Calculated properties

At the r2SCAN+rVV10 with HSE06 band edges level, Pbam Ti₉Se₂ (010) on a P3̄m1 lanthanum oxide (0001) substrate (remark: this method failed a lab check: a barrier's change between two metals on one substrate) shows an electron barrier of 1.15 eV and a hole barrier of 4.13 eV. At the r2SCAN+rVV10 with HSE06 band edges level, P63mc ZnO(0001)A on P-3m1 Sm2O2S(0001) (remark: 4f levels left out) shows a valence offset (film less substrate) of -0.15 eV and a conduction offset (film less substrate) of -1.57 eV. At the HSE06 + spin-orbit coupling level, the Zn₀.₂₅Mg₀.₇₅S₀.₁₈₇₅Se₀.₈₁₂₅/indium phosphide interface (substrate: InP(110)) shows a hole barrier from the first layer into the second of -1.171 eV, a calculated first layer's gap of 3.107 eV and a calculated second layer's gap of 1.384 eV. According to r2SCAN with HSE06 band edges, crystalline gold in contact with alumina, interfacial oxygen 4.5 nm⁻² (remark: a learned potential made the glass; doubtful) has a hole barrier of 1.655 eV. At the r2SCAN+rVV10 with HSE06 band edges level, Fm-3m RbH(100) on Fm-3m GeTe(100) shows a valence offset (film less substrate) of -0.63 eV and a conduction offset (film less substrate) of 2.99 eV. According to r2SCAN with HSE06 band edges, a scandium arsenide/N-terminated diamond (110) Schottky contact (remark: this method failed its lab check) has an electron barrier of 2.75 eV and a hole barrier of 2.54 eV. At the r2SCAN+rVV10 level, the niobium (110)/rock salt-structured hafnium carbide (001) interface shows a work of separation of 3.28 J/m², a work of adhesion (at most twice the metal's surface energy) of 3.28 J/m², a contact angle of 71 degrees and a spacing of 1.96 Å. At the r2SCAN+rVV10 level, 2L-CdPSe₃ shows a normal stiffness of 43.0 GPa/nm, a shear stiffness of 14.9 GPa/nm and a gap between the layers' outermost nuclei of 3.224 Å. According to r2SCAN+rVV10, an I4̄2d zinc cyanamide (100)/P4̄m2 Si₃Ge (210) [diamond structure (310)] stack has a work of separation of 1.47 J/m², a shortest distance across of 1.83 Å and an interface dipole of -0.20 eV. According to r2SCAN+rVV10, a P4/mmm FeNi (101)/P6₃/mmc Al₅C₃N (0001) stack (remark: this method failed a lab check: work of separation) has a work of separation of 1.92 J/m². According to r²SCAN, crystalline Mo3TiC4 on amorphous ZrO2 with 7 O/nm² between them (remark: a learned potential made the glass; this method failed its lab check) has an effective work function of 4.495 eV. At the r2SCAN+rVV10 with HSE06 band edges level, monolayer PdSe2 on Ru(10-11) (remark: the sheet didn't stay whole; this method failed a lab check: a barrier's change between two contacts, against spectra) shows an electron barrier of 1.35 eV and a hole barrier of 0.895 eV.